Calculated properties

With DFT-r2SCAN, we obtain for Ba2Sr9Ca (space group P4/mmm) a D_calc of 2.64 g cm⁻³. With r²SCAN+rVV10, we obtain for Tl3InGa2I6 (space group C2/m) a ΔE_f of -0.51 eV/atom. With DFT-r2SCAN, we obtain for Ca2Zn4AlSi3 (space group P-4m2) (remark: metallic, and in good metals electrons carry most of the heat) a bulk-to-shear modulus ratio of 1.67, a speed of longitudinal sound waves of 5.68 km s⁻¹, a speed of sound (transverse waves) of 3.28 km s⁻¹, a Debye-averaged speed of sound of 3.64 km s⁻¹, a Debye temperature T_D of 414 K and a minimum lattice thermal conductivity of 0.99 W m-1 K-1. Calculations on CsRb3S2 (space group P-4m2) with r²SCAN+rVV10 yield a Rb–S nearest-neighbor distance of 3.35 angstrom and a Cs–S nearest-neighbor distance of 3.42 angstrom. Calculations on C18H10Cl2O2 (space group P-1) with r²SCAN+rVV10 yield an effective electron mass along a direction 6° from [010] of 2.5 m_e, an electron effective mass at 7° from the normal to the bc plane of 14 m_e and an electron mass 7° off the ab-plane normal of 46 m_e. Calculations on Pb4Hf2Sb2O13 (space group Imm2) with DFT-r2SCAN yield an antimony 5s occupation number per atom of 0.7, a DOS-weighted average of E − E_VBM over occupied Sb 5s states of -8.14 eV, an antimony 5p occupation number per atom of 1.0, a DOS-weighted average of E − E_VBM over occupied Sb 5p states of -4.78 eV, an oxygen 2p occupation number per atom of 5.0 and a DOS-weighted average of E − E_VBM over occupied O 2p states of -2.36 eV. With DFT-r2SCAN, we obtain for V4SnC2As (space group P-6m2) a G of 94.9 GPa, a Young's modulus E of 240 GPa, a Poisson's ratio (μ) of 0.26, a D_calc of 6.92 g cm⁻³, a bulk modulus −V(∂P/∂V) of 169 GPa and a universal elastic anisotropy (A_U) of 0.00. With DFT-r2SCAN, we obtain for V4W4Cr (space group I4/mmm) a bulk elastic modulus of 257 GPa.